First-principles data

crystal; symmetry; system; functional; remark; result
RuB2; Pmmn; (100) surface, 5.7 Å film; LDA; doubtful: it includes the strain energy of another functional's geometry; surface energy γ 3.32 J/m²
(001) B1 germanium carbide surface; -; 6.5 Å thick film; LDA; doubtful: it includes the strain energy of another functional's geometry; surface energy γ 1.10 J/m²
triclinic magnesium pyroborate; -; Mg-site Ga (Ga_Mg) (site 2 of 2), x_Ga = 12.5%; HSE06; doubtful; "total spin magnetic moment of the cell 0.000 μ_B; largest local spin magnetic moment μ_spin 0.000 μ_B"
(110) ordered In0.5Al0.5N surface; #122; 5.0 Å thick film; PET-MAD-S 1.6 (machine-learned potential); -; surface energy γ 1.98 J/m²